Simulation summary

K2WF7 [P1], element: K; r²SCAN+U; absolute value of the volume change per inserted potassium atom: 1.5 Å3; average voltage V_ave on K uptake: 3.18 V; interstitial potassium storage capacity: 62 mAh/g
TiOF2 (titanium oxydifluoride) [P-6m2, No. 187], element: K; DFT (r2SCAN); absolute value of the volume change per inserted potassium atom: 3.3 Å3; average voltage V_ave on K uptake: 2.75 V; interstitial potassium storage capacity: 78 mAh/g